Simulation summary

DFT-PBE predicts that monoclinic SnZrGe2Si2N8 (Pm, no. 6) (under biaxial strain of +3% in the (010) plane) has a calculated band-gap energy of 1.33 eV.
DFT-PBE predicts that tetragonal BaAl4Si3 (P4/mmm, no. 123) (same cell size and shape as BaMg4Si3) has a calculated band-gap energy of 0.00 eV.
DFT-PBEsol gives rhombohedral In2GaAlO6 (R3, no. 146) (under biaxial strain of -1.2% in the (0001) plane) a calculated band-gap energy of 2.17 eV.
DFT-PBEsol predicts that HfSiO4 (Fmmm) (+2.4% biaxial strain in the (100) plane, other dimensions held) has a calculated band-gap energy of 4.15 eV. Experiment gives unstrained HfSiO4 (amorphous) a band gap of 6.0 eV.
DFT (LDA) gives orthorhombic Re2S3Te (Imm2, no. 44) (same cell size and shape as W2S3Te) a calculated band-gap energy of 0.00 eV.
DFT-r2SCAN gives orthorhombic AlB3N4 (Imm2, no. 44) a calculated band-gap energy of 3.29 eV.
revPBE predicts that cubic BaCaFeNbO6 (F-43m, no. 216) has a calculated band-gap energy of 0.17 eV.
PBE0 predicts that cubic Li3SrGaTe4 (P-43m, no. 215) has a calculated band-gap energy of 2.20 eV.